First-principles data

Calculations on ordered Ca$_{2}$Ge$_{0.5}$Si$_{0.5}$ (R$\bar{3}$m, rhombohedral) (at 600 K) with r²SCAN yield a lattice thermal conductivity of 2.6 W/(m K), an isotopically pure lattice thermal conductivity of 2.6 W/(m K), a lattice thermal conductivity in 100 nm grains of 2.2 W/(m K), a lattice thermal diffusivity of 2.0 mm²/s, an isochoric heat capacity of 1.33 MJ/(m³ K) and a heat capacity weighted anharmonic linewidth percent of frequency of 4.1.

With r²SCAN, we obtain for B$_{2}$Cr$_{2}$Ni (Immm, orthorhombic) (at 600 K) a lattice thermal conductivity within one 100 nm grain (a) of 10 W/(m K), a lattice thermal conductivity within one 100 nm grain (b) of 10 W/(m K) and a lattice thermal conductivity within one 100 nm grain (c) of 9.3 W/(m K).

With r²SCAN, we obtain for Mn3Co8Si5 (Pm-3m) a highest phonon frequency of 406 cm-1, a mean phonon frequency of 264 cm-1, a Debye temperature of the mean phonon frequency of 507 K, a widest phonon gap of 0 cm-1, a zero point energy of 49.2 meV/atom and an isochoric specific heat at 298 K of 0.446 J/(g K).

Calculations on Co 2p core-level photoemission in antiperovskite tetracobalt nitride (reference: CoTe2, in space group 164) with r²SCAN yield a binding energy from the Fermi level of 778.37 eV, a binding energy shift of 0.31 eV, an initial state part of the shift of 0.95 eV and a screening part of the shift of -0.65 eV.

Calculations on alpha-lead orthovanadate with r²SCAN yield a nearest neighbours (V–O) of 1.70 Å and a nearest neighbours (Pb–O) of 2.36 Å.

Calculations on orthorhombic beryllium silicon nitride with r²SCAN yield a rms displacement along one axis at 298 K (Be) of 0.065 Å, a rms displacement along one axis at 298 K (Si) of 0.047 Å and a rms displacement along one axis at 298 K (N) of 0.053 Å.

Calculations on Nd5As2O10Cl (C2/m) with r²SCAN (remark: 4f levels left out) yield an energy above hull of 0.0 meV/atom and a density of 6.15 g/cm³.

With r²SCAN, we obtain for Ag$_{2}$F$_{4}$Pd (I4/mmm, tetragonal) a mean phonon frequency (Ag) of 77 cm-1, a mean phonon frequency (Pd) of 178 cm-1 and a mean phonon frequency (F) of 264 cm-1.